{"compound": "Fe5Si3", "space_group": "P6_3/mcm, no. 193", "system": "substitutional Li on the Fe site (Li_{Fe}) (15-fold site), substitution level 1/20", "method": "DFT-PBEsol", "lattice parameter a [Å]": 6.618, "unit-cell parameter c [Å]": 4.618, "avg. dopant–NN distance (15 neighbors) [Å]": 2.703, "relative change in volume per atom [%]": 0.411}
{"compound": "Ti5Si3O", "space_group": "P63/mcm", "system": "neutral Si vacancy, 36-atom cell, from the pure elements", "method": "DFT-PBEsol", "ΔEf [eV]": 3.5}
{"compound": "Cr2RhN", "space_group": "P-6m2, no. 187", "system": "neutral vacancy on the N sublattice (V_{N}), 36-atom host supercell, chemical potentials taken from the elemental phases", "method": "DFT-PBEsol", "ΔEf [eV]": 3.0}
{"compound": "CdZn2SeTe2(100) surface", "space_group": "I-4m2, no. 119", "system": "4.3 Å slab", "method": "DFT-HSE06", "theoretical smallest valence-to-conduction band gap at the same k-point [eV]": 2.625}